First-principles data

compound & space group & case & functional & remark & lowest optical phonon at the zone centre (negative if imaginary) [cm⁻¹] \\
\hline
La₂GeBr₂ & R3̄m, #166 & - & PET-OMAD-S+D3(BJ) (machine-learned potential) & - & 59.16 \\
MgHg₅S₆ & C222, #21 & - & BEEF-vdW & - & 17.53 \\
Na₂PuCl₆ & C2/m, #12 & - & PET-OMat-S (machine-learned potential) & - & 54.17 \\
RuTi₂O₆ & P312, #149 & - & SevenNet-l3i5 (machine-learned potential) & - & -25.09 \\
TaMoSi₂C₄ & P3m1, #156 & - & MACE-MPA-0 (machine-learned potential) & - & 71.04 \\
NiMoH₆ & R3̄m, #166 & - & PBEsol & - & -271.7 \\
C₁₂H₁₂O₄ & C2/m, #12 & - & r²SCAN+D3(BJ) & - & 35.48 \\
Sr₂BiSbO₆ & R3̄, #148 & - & MACE-MPA-0 (machine-learned potential) & - & 63.19 \\
NbMnCoPt & Pmmm, #47 & - & r2SCAN & doubtful & 129.5 \\
Ir₇Ge₃Si & P6̄m2, #187 & - & PBEsol & doubtful: it relaxed to a cell whose proportions differ from the given one's by over 8% & -95.90 \\
Sc₃PbO & Pm3̄m, #221 & - & SevenNet-l3i5 (machine-learned potential) & - & 109.0 \\
HfZr2Pt4Ge2Si2 & Immm & - & PET-OMat-S (machine-learned potential) & - & 36.44 \\
LiYRhSb & F-43m & - & SevenNet-0 (machine-learned potential) & - & 98.19 \\
Cr₃SiP & Cmcm, #63 & - & SevenNet-0 (machine-learned potential) & - & 93.41 \\
K₂CdGeO₄ & I4̄, #82 & - & MACE-MPA-0 (machine-learned potential) & - & 66.79 \\
RhPt₅Ru₄ & P4/mmm, #123 & - & MACE-MPA-0 (machine-learned potential) & - & 50.58 \\
BeCdGe₂As₄ & I4̄2m, #121 & - & PET-MAD-S 1.6 (machine-learned potential) & - & 66.69 \\
La₃Fe₂Ge₂ & Immm, #71 & - & PET-OMat-S (machine-learned potential) & - & 54.57 \\
NaInAsH & P6₃mc, #186 & - & r2SCAN & - & 41.83 \\
FePtNi₂Si₅ & Imm2, #44 & - & SevenNet-l3i5 (machine-learned potential) & - & 20.90 \\
MgZrS2 & P63/mmc & - & SOGGA11 & - & 79.25 \\
AgSbS16F6 & C2/c & at 2 GPa & rVV10 & - & 27.30 \\
NiFe₈Pt₃ & P2/m, #10 & - & PET-OMat-S (machine-learned potential) & - & 66.14 \\
ordered Ga₁.₅Al₁.₅P₂N & P3m1, #156 & - & PBEsol & - & 51.22 \\
CdHfNbC & P2/m, #10 & - & PBEsol & - & 62.41 \\
Ti₂RuAl₂ & R3m, #160 & - & SevenNet-0 (machine-learned potential) & - & 54.93 \\
W4S7Te & P3m1 & - & rVV10 & - & 15.52 \\
ordered ZnS₀.₅Se₀.₂₅Te₀.₂₅ & P3m1, #156 & - & Stillinger-Weber (force field) & - & 30.34 \\
MgSc₂Te₄ & Ama2, #40 & - & PBEsol & - & 17.55 \\
Ag3BiSe4 & P-43m & - & PET-MAD-S 1.6 (machine-learned potential) & - & 19.56 \\
NiFeCo6 & Cmmm & - & r2SCAN & - & 112.6 \\
InAl₂Sb₃ & Imm2, #44 & strained +1.5% in shear between [010] and [100] & r2SCAN & - & 52.60 \\